crystal & space group & case & method & work function [eV] \\
\hline
PbCoNb(110) surface & F4̄3m, cubic & 8.5 Å film & GGA-PBE & 3.94 \\
NiTh & - & (100) slab, about 14 Å thick, with Hf for the outermost Th & GGA-PBEsol & 3.33 \\
Ni₂Pd₂PtFe(100) surface & C2, monoclinic & 4.3 Å film & r²SCAN & 5.01 \\
NbP(110) surface & I4₁md, tetragonal & 5.9 Å film & GGA-PBEsol & 3.87 \\